compound & system & method & remark & result \\
\hline
Al self-diffusion along the Σ3 (112)[1-10] symmetric tilt grain boundary in fcc Al & - & RPBE & the same calculation in r2SCAN missed its lab check & activation energy Q for diffusion parallel to [1$\bar{1}$0], incl. any defect formation 0.83 eV; activation energy Q for diffusion parallel to [11$\bar{1}$], incl. any defect formation 0.95 eV; activation energy in the easiest direction minus the bulk value -0.41 eV \\
H diffusion along the (11$\bar{2}$2)[1$\bar{1}$00] symmetric tilt grain boundary in hcp Ru & - & RPBE & the same calculation in r2SCAN missed its lab check & activation energy Q for diffusion parallel to [1$\bar{1}$00], incl. any defect formation 0.59 eV; activation energy Q for diffusion parallel to [11$\bar{2}$$\bar{3}$], incl. any defect formation 0.44 eV; activation energy in the easiest direction minus the bulk value -0.06 eV; activation energy in the easiest direction minus the bulk value, plus the segregation energy -0.15 eV \\
chlorine diffusing through bulk molybdenum & - & RPBE & the same calculation in r2SCAN missed its lab check & activation energy for diffusion (including any defect formation energy) 2.99 eV \\
O diffusion along the coincidence interface of Rh(111) with two sheets of graphene & 13:16 coincidence cell, 13.9° rotation, graphene strained -1.6% and -1.6% & r²SCAN+rVV10 & the same calculation in r2SCAN missed its lab check; an idealized interface & activation energy Q for diffusion parallel to [$\bar{1}$01], incl. any defect formation 0.82 eV; activation energy Q for diffusion parallel to [1$\bar{2}$1], incl. any defect formation 0.82 eV; activation energy in the easiest direction minus the bulk value -0.73 eV; activation energy in the easiest direction minus the bulk value, plus the segregation energy -3.75 eV \\
Cu diffusion in bulk fcc Au & - & r2SCAN & this method missed its lab check & activation energy for diffusion (including any defect formation energy) 0.94 eV \\
Al diffusion along the coincidence interface of Cu(111) with Ta-terminated WC-type TaN(0001) & 4:3 heterointerface supercell, azimuthal angle 30°, misfit strain of -0.6% and -0.6% accommodated in TaN & RPBE & the same calculation in r2SCAN missed its lab check; an idealized interface & activation energy Q for diffusion parallel to [$\bar{1}$01], incl. any defect formation 0.88 eV; activation energy Q for diffusion parallel to [1$\bar{2}$1], incl. any defect formation 0.88 eV \\
Rh self-diffusion along the coincidence interface of Rh(111) with Ta-terminated WC-type TaN(0001) & 16:13 heterointerface supercell, azimuthal angle 13.9°, misfit strain of 1.5% and 1.5% accommodated in TaN & r2SCAN & this method missed its lab check; an idealized interface & activation energy Q for diffusion parallel to [$\bar{1}$01], incl. any defect formation 2.70 eV; activation energy Q for diffusion parallel to [1$\bar{2}$1], incl. any defect formation 2.70 eV; activation energy in the easiest direction minus the bulk value -1.01 eV \\
GB diffusion of Cd in the Σ5 (210)[001] symmetric tilt GB of fcc Cu & - & RPBE & the same calculation in r2SCAN missed its lab check & activation energy Q for diffusion parallel to [001], incl. any defect formation 1.18 eV; activation energy Q for diffusion parallel to [1$\bar{2}$0], incl. any defect formation 1.18 eV \\